Simulation summary

Ga5B2P4Sb3 (R3m) / MACE-MPA-0 (machine-learned potential) / lowest optical phonon at the zone centre (negative if imaginary) 30.97 cm⁻¹
Cr8Al (I4/mmm) / PET-OMat-S (machine-learned potential) / lowest optical phonon at the zone centre (negative if imaginary) 178.6 cm⁻¹
rhombohedral tantalum indium telluride (Ta₃In₂Te₆) (R32, no. 155) / r2SCAN meta-GGA / lowest optical phonon at the zone centre (negative if imaginary) 25.90 cm⁻¹
orthorhombic CSe₂ (Pnma, no. 62) / PET-OMat-S+D3(BJ) (machine-learned potential) / lowest optical phonon at the zone centre (negative if imaginary) 14.72 cm⁻¹
monoclinic C₂₈H₂₀F₄N₆ (P2₁/m, no. 11), at 1.5 GPa / rVV10 / lowest optical phonon at the zone centre (negative if imaginary) 20.54 cm⁻¹
tetragonal PtPdZnGa intermetallic (P4mm, no. 99) / PET-OMAD-S (machine-learned potential) / lowest optical phonon at the zone centre (negative if imaginary) 73.01 cm⁻¹
trigonal ordered Cd₀.₈₇₅Hg₀.₁₂₅S₀.₇₅Se₀.₂₅ (P3m1, no. 156) / SevenNet-0 (machine-learned potential) / lowest optical phonon at the zone centre (negative if imaginary) 15.97 cm⁻¹
GdAu2Mg (Fm-3m) / DFT (PBEsol) / lowest optical phonon at the zone centre (negative if imaginary) 58.61 cm⁻¹
InTeF (P-1) / PET-MAD-S 1.6+D3(BJ) (machine-learned potential) / lowest optical phonon at the zone centre (negative if imaginary) 54.38 cm⁻¹
trigonal WTaCo₈Al₂ intermetallic (P3m1, no. 156) / EAM (force field) / lowest optical phonon at the zone centre (negative if imaginary) 34.46 cm⁻¹
triclinic MnC₁₈N₅H₁₆O₄ (P1̄, no. 2), +3% uniaxial strain along [001] / rVV10 / lowest optical phonon at the zone centre (negative if imaginary) 34.66 cm⁻¹
tetragonal lanthanum osmium germanide (LaOs₂Ge₂) (I4/mmm, no. 139) / r2SCAN meta-GGA / lowest optical phonon at the zone centre (negative if imaginary) 96.76 cm⁻¹
orthorhombic ordered HgSe₀.₁₂₅Te₀.₈₇₅ (Pmm2, no. 25) / MACE-MPA-0 (machine-learned potential) / lowest optical phonon at the zone centre (negative if imaginary) 22.18 cm⁻¹
cubic TiV₄W intermetallic (F4̄3m, no. 216) / DFT (PBEsol) / lowest optical phonon at the zone centre (negative if imaginary) 158.9 cm⁻¹
tetragonal Mg₄PtCu₃ intermetallic (P4/mmm, no. 123) / SevenNet-0 (machine-learned potential) / lowest optical phonon at the zone centre (negative if imaginary) 49.61 cm⁻¹
rhombohedral Co₄Sn intermetallic (R3̄m, no. 166) / r2SCAN meta-GGA / lowest optical phonon at the zone centre (negative if imaginary) 69.07 cm⁻¹
rhombohedral In₂Ga₅PAs₆ (R3m, no. 160) / PET-OMAD-S (machine-learned potential) / lowest optical phonon at the zone centre (negative if imaginary) 27.98 cm⁻¹
orthorhombic YSeCl (Pmmn, no. 59) / SevenNet-0+D3(BJ) (machine-learned potential) / lowest optical phonon at the zone centre (negative if imaginary) 53.57 cm⁻¹
rhombohedral BaSrSbBr (R3m, no. 160) / SevenNet-0 (machine-learned potential) / lowest optical phonon at the zone centre (negative if imaginary) 54.58 cm⁻¹
monoclinic strontium calcium magnesium selenide (SrCa₄MgSe₆) (C2/m, no. 12) / SevenNet-0+D3(BJ) (machine-learned potential) / lowest optical phonon at the zone centre (negative if imaginary) 81.13 cm⁻¹
trigonal ordered BaCl₁.₅Br₀.₅ (P3̄m1, no. 164) / SevenNet-0 (machine-learned potential) / lowest optical phonon at the zone centre (negative if imaginary) 36.83 cm⁻¹
tetragonal cesium rhodium iodide (Cs₂RhI₅) (P4/mmm, no. 123) / SevenNet-0 (machine-learned potential) / lowest optical phonon at the zone centre (negative if imaginary) -67.86 cm⁻¹
rhombohedral Li₂SiSeO₆ (R3, no. 146) / PET-OMat-S (machine-learned potential) / lowest optical phonon at the zone centre (negative if imaginary) 249.4 cm⁻¹
Ta4Au (Fmmm) / EAM (force field) (remark: doubtful: it relaxed to a cell whose proportions differ from the given one's by over 8%) / lowest optical phonon at the zone centre (negative if imaginary) 29.82 cm⁻¹